Computed values

PET-MAD-S 1.6 (machine-learned potential) gives MgTe<sub>2</sub>Zn (R3m) (remark: without LO-TO splitting) a highest Γ-point phonon frequency of 272 cm⁻¹.
r2SCAN meta-GGA gives CoMnPt<sub>6</sub> (P4/mmm) a N(E) within ~0.2 eV of E<sub>F</sub> of 0.721 states/eV per atom, a spin polarization P close to the Fermi level of 1.48 % and a largest local spin magnetic moment μ<sub>spin</sub> of 4.091 μ_B.
SevenNet-0 (machine-learned potential) predicts that SrPbHf2O6 (Amm2) has an enthalpy of formation of -3.02 eV per atom.
LDA (VWN) gives cubic perovskite O<sub>3</sub>PbZr (remark: doubtful: it includes the strain energy of another functional's geometry) an energy relative to the Amm2 phase of 46.80 meV/atom.
DFT (PBEsol) predicts that HfO<sub>4</sub>W (Cmmm) has a mean atomic volume of 11.8 Å3/atom.
r2SCAN+D3(BJ) predicts that SSb<sub>2</sub>Te<sub>2</sub> (Cm) (at p = 1.5 GPa) has an a-axis lattice constant of 14.64 Å, a unit-cell parameter b of 4.069 Å, a unit-cell edge length c of 9.721 Å, a calculated density of 6.102 g/cc, a nearest-neighbor distance averaged over all atoms of 2.711 Å and a shortest center-to-vertex distance in the Sb coordination polyhedron of 2.465 Å.
DFT (PBE) predicts that AlIn<sub>3</sub>P<sub>4</sub> (P-43m) (remark: without LO-TO splitting) has a highest Γ-point phonon frequency of 379 cm⁻¹.
r2SCAN meta-GGA predicts that a sheet of MnOBr has a N(E) within ~0.2 eV of E<sub>F</sub> of 0.340 states/eV per atom, a spin polarization P close to the Fermi level of 100 % and a largest local spin magnetic moment μ<sub>spin</sub> of 3.880 μ_B.
DFT (PBEsol) predicts that La<sub>3</sub>NbO<sub>14</sub>TaY<sub>3</sub> (P1) (under biaxial strain of +0.8% in the (001) plane) has a mean atomic volume of 13.9 Å3/atom.
DFT (PBEsol) gives layered hexagonal NSc a minimum optical phonon frequency ω<sub>min</sub> at the Γ point (imaginary modes negative) of 240.4 cm⁻¹.
r2SCAN meta-GGA gives In (R-3m) (remark: doubtful: it includes the strain energy of another functional's geometry) an energy relative to the Pm-3m phase of -44.89 meV/atom.
DFT (PBE) predicts that InKSe<sub>2</sub> (I-42d) has a minimum optical phonon frequency ω<sub>min</sub> at the Γ point (imaginary modes negative) of 42.19 cm⁻¹.
DFT (PBEsol) gives CoPW (Pnma) (uniaxial strain ∥ [010]: -0.5%) a mean atomic volume of 11.8 Å3/atom.
DFT (PBEsol) predicts that AlIrRuTi (P4mm) (uniaxial strain ∥ [001]: -1.5%) has an a-axis lattice constant of 3.055 Å, a unit-cell edge length c of 5.888 Å, a calculated density of 11.13 g/cc, a nearest-neighbor distance averaged over all atoms of 2.597 Å, a shortest center-to-vertex distance in the Ir coordination polyhedron of 2.621 Å and a distance from Ir to its farthest first-shell neighbor of 3.055 Å.
DFT (PBEsol) predicts that Cd<sub>2</sub>S<sub>3</sub>SeZn<sub>2</sub> (P3m1) (under biaxial strain of -3% in the (0001) plane) has an out-of-plane strain normal to (0001) of 2.183 %.
DFT (PBEsol) predicts that NbO<sub>5</sub>Ta (Pmm2) has a mean atomic volume of 13.8 Å3/atom.